Calculated properties

We ran PBEsol on r2SCAN+rVV10 geometries on an M-phase (P21/c) Hf0.5Zr0.5O2 (-111) film with 6 layers of metal ions and vacuum on both sides (Hf and Zr in alternate planes, bare, doped with 1 Sr for Hf and 1 O vacancy per 44 Å² cell, dopants in the second cation layer) (remark: not checked against measurements; includes a move of the O vacancy to the surface) and found that its dopant formation energy with rock-salt SrO as source and monoclinic HfO2 as sink is 0.776 eV per Sr and its change in vacuum-level discontinuity on dopant incorporation (surface near the dopants minus remote surface) is -0.59 eV.